Simulation summary

Task: estimate the r2SCAN result for Ho3Cu4Ge4 in Immm, No. 71.
Answer: formation enthalpy -0.70 eV per atom

Task: estimate the r²SCAN+rVV10 result for AgSbS16F6 in C2/c, No. 15.
Answer: magnetic moment 0.00 μB/atom

Task: estimate the HSE06 result for Ba4Ti3O10 in Fmm2, No. 42.
Answer: calculated direct band gap 4.12 eV

Q: What does r2SCAN give for Fe3S in I-4?
A: The volume is 12.3 Å^3/atom.

Q: What does r²SCANh give for LaBiO3 in R3c, No. 161?
A: The volume is 17.1 Å^3/atom.

Q: What does r2SCAN give for Cu3Pt3S8 in R-3m, No. 166?
A: The bulk modulus B is 59 GPa.

Task: estimate the r2SCAN result for the double perovskite Cs2NaInF6 (100) surface.
Answer: ionization energy 6.89 eV

Task: estimate the isotropic Eliashberg theory in r²SCAN result for BaCd4Ge2 in P42/mnm, No. 136 (spin-orbit: if heavy).
Answer: superconducting transition temperature from isotropic Eliashberg theory 3.3 K

Task: estimate the r2SCAN result for CaSeO3 in R-3.
Answer: ρ_calc 3.43 g cm⁻³, energy relative to competing phases 15 meV atom⁻¹ and cohesive energy E_c 4.65 eV per atom

Q: What does r²SCANh give for Sr6Y2Al4O15 in C2, No. 5?
A: The calculated direct band gap is 5.74 eV, the ρ_calc is 4.53 g cm⁻³ and the energy relative to competing phases is -12 meV atom⁻¹.

Task: estimate the r2SCAN result for Nb4AlC2 in Cmcm.
Answer: G-modulus 114 GPa and Young's modulus E 291 GPa

Task: estimate the r2SCAN result for Ca3Ga2Si3O12 in Ia-3d, No. 230.
Answer: ρ_calc 4.14 g cm⁻³, energy relative to competing phases -17 meV atom⁻¹ and cohesive energy E_c 6.00 eV per atom

Q: What does r2SCAN give for the Sc3TiNi4 (110) surface in P4/mmm, No. 123 (no spin)?
A: The work function φ is 3.60 eV.

Q: What does r2SCAN give for SrCa3O4 in C2/m?
A: The G-modulus is 74 GPa and the Young's modulus E is 180 GPa.

Task: estimate the HSE06 result for defect chalcopyrite zinc gallium selenide.
Answer: smallest HSE06 direct gap between the first and second conduction bands near the band edge (up to 5 eV) 0.97 eV

Q: What does r2SCAN give for Li5MgIn2 in I4/mmm, No. 139?
A: The formation enthalpy is -0.24 eV per atom.

Task: estimate the r²SCAN+rVV10 result for the SrCdBi2 (114) surface in I4/mmm, No. 139.
Answer: surface energy σ 0.69 J/m2

Q: What does r2SCAN give for the (001) surface of Ho3Fe4Ge4 in Immm?
A: The surface energy σ is 1.55 J/m2.

Q: What does r2SCAN give for nickelphosphide (trinickel phosphide)?
A: The ρ_calc is 8.08 g cm⁻³, the energy relative to competing phases is -16 meV atom⁻¹, the cohesive energy E_c is 4.77 eV per atom and the electronic density of states at the Fermi level N(E_F) is 0.54 per eV per atom.
As measured, Ni3P (I-4) has a density of 7.7 g/cm³ (Fe3P type, 298 K).

Q: What does HSE06 give for arsenopyrite-type RuSbTe in P21/c?
A: The calculated bandgap energy is 1.51 eV.
When RuSbTe (P21/c) is measured, the band gap is 0.5 eV (thermal gap, from data above 500 K, resistivity vs temperature).

Q: What does PBEsol with the coupling to phonons give for Hf2Ti2C3 in R-3m, No. 166?
A: The Sommerfeld coefficient is 8.09 mJ/(mol K²).

Q: What does r²SCANh, of the electrons alone, at long wavelengths give for hexagonal barium titanate in P63/mmc, No. 194?
A: The birefringence Δn is 0.060 and the refr. index is 2.259.
Experiment gives it a refractive index of 2.2 (hexagonal, mean index). Experiment gives BaTiO3 (tetragonal, P4mm) a size of the birefringence of 0.072 (single crystal, at 546.1 nm).

Q: What does r²SCAN+rVV10 give for Ag7Sn in Fm-3m, No. 225?
A: The avg. imaginary dielectric constant from band-to-band transitions (800–2500 nm) is 56.6, the ⟨σ_abs⟩/V over the 700–1350 nm band for a small sphere in H₂O is 1.9 μm² per μm³ and the ⟨σ_abs⟩/V over the 400–700 nm band for a small sphere in H₂O is 21.5 μm² per μm³.

Q: What does r2SCAN give for Ba2CdGe3 in Fmmm?
A: The volume is 29.1 Å^3/atom.

Q: What does r2SCAN give for Ba3CaPd in Cm, No. 8?
A: The bulk modulus B is 13 GPa.

Task: estimate the Boltzmann equation in the hybrid HSE06, with Bi's mass set to 96 result for Bi2NiO6 in P42/mnm (temperature: 300, mass of: Bi, mass: 96.0) (remark: without scattering by spins).
Answer: average lattice thermal conductivity at 300 K from the Boltzmann transport equation (HSE06, mass of one element changed) 15.39 W/mK, largest eigenvalue of the κ_l tensor at 300 K (Peierls–Boltzmann equation, HSE06, mass of one species rescaled) 17.25 W/mK, lattice thermal conductivity along the least conductive direction at 300 K (BTE, HSE06, atomic mass of one element changed) 14.46 W/mK, phonon thermal conductivity anisotropy (highest/lowest direction) at 300 K from the Boltzmann equation in HSE06, with mass substitution on one element 1.19, HSE06-BTE mean phonon thermal conductivity κ_ph at 300 K with no isotope disorder and the mass of one element substituted 15.50 W/mK and κ_L along a at 300 K (HSE06 BTE, one element's mass changed) 14.46 W/mK

Task: estimate the r2SCAN result for AgMgGaSe3 in Cm, No. 8.
Answer: calculated bandgap energy 0.73 eV

Task: estimate the r2SCAN result for Zr4InGe7 in Pmm2, No. 25.
Answer: formation enthalpy -0.60 eV per atom

Task: estimate the r2SCAN result for NaTa2Se4 in Imm2.
Answer: volume 23.0 Å^3/atom

Task: estimate the r²SCAN+rVV10 result for As16Te3 in R-3m, No. 166.
Answer: ρ_calc 5.89 g cm⁻³, energy relative to competing phases 31 meV atom⁻¹, cohesive energy E_c 2.94 eV per atom and electronic density of states at the Fermi level N(E_F) 0.09 per eV per atom

Task: estimate the anisotropic Eliashberg theory in r²SCAN result for Zr2Sb in I4/mmm, No. 139.
Answer: superconducting transition temperature from anisotropic Eliashberg theory with the r2SCAN functional 0.6 K

Task: estimate the HSE06 result for Rb2SeCl6 in Fm-3m, No. 225.
Answer: calculated direct band gap 3.46 eV